First-principles data

Q: What does r2SCAN give for a neutral O interstitial in SrAu4ZnIn in I-4m2 (28-atom cell)?
A: The density of states within about 0.4 eV of the Fermi level is 0.281 states/eV per atom.

Task: estimate the HSE06 result for Pd-site Mn in orthorhombic PdSi (substitution level 1/16).
Answer: density of states within about 0.4 eV of the Fermi level 0.211 states/eV per atom

Task: estimate the HISS result for the ordered InP0.5As0.5 (100) surface in Pmn2_1 (8.5 Å thick film).
Answer: calculated smallest direct gap 1.993 eV

Task: estimate the HSE06 result for Ba-site Ca in trigonal BaSi2 in P-3m1 (x_Ca = 5.56%).
Answer: density of states within about 0.4 eV of the Fermi level 0.207 states/eV per atom

Task: estimate the MS-B86bl result for the Ru3Ir (100) surface in Pmmn (4.3 Å thick film).
Answer: surface energy 2.80 J/m²

Q: What does LDA give for neutral interstitial H in Y5SnTe4 in I4/m (30-atom cell, chemical potentials of the pure elements) (remark: doubtful: it includes the strain energy of another functional's geometry)?
A: The defect formation energy is -0.04 eV.

Q: What does HSE06 give for Pt2Al3 in P-3m1?
A: The density of states within about 0.4 eV of the Fermi level is 0.157 states/eV per atom.

Q: What does r2SCAN give for the (010) surface of SrPt2As2 in P21/c (6.7 Å film)?
A: The density of states within about 0.4 eV of the Fermi level is 0.534 states/eV per atom.